| Formula | Symmetry | Case | Theory | Frequency of the lowest Γ-point optical mode (negative values denote imaginary frequencies) [cm⁻¹] |
|---|---|---|---|---|
| ScIrSb | P6̄2m, No. 189 | - | PET-MAD-S 1.6 (machine-learned potential) | -60.32 |
| WHfTe4 | - | sheet, +0.5% biaxial strain in its plane | MACE-MPA-0 (machine-learned potential) | 48.74 |